Calculated properties

formula & space group & theory & remark & mixing energy relative to LiGaSe2 and LiAlSe2 in the P-4m2 structure [meV per atom] \\
\hline
Ga3AlLi4Se8 & I-4m2 & r2SCAN & - & 0.418 \\
GaAlLi2Se4 & P-42m & optB88-vdW & doubtful: it includes the strain energy of another functional's geometry & 0.310 \\
GaAl3Li4Se8 & I-4m2 & HSE06 & - & 0.316 \\